First-principles data

2H-WS₂, Fe at the W position (Fe_W) by r2SCAN+rVV10 with HSE06 band edges (remark: a charge may not be stable; this method missed its lab check) -> highest stable charge 1 e, lowest stable charge -3 e
surface reaction H₂O_ads → OH_ads + H_ads on single-crystal Ru(101̄5) by r2SCAN+rVV10//rev-vdW-DF2 (remark: not checked against measurements) -> reaction energy (each species adsorbed separately) -0.91 eV